Task: estimate the GGA-PBEsol result for a sheet of Ga6Se3Te2S.
Answer: calculated band gap Eg 2.0 eV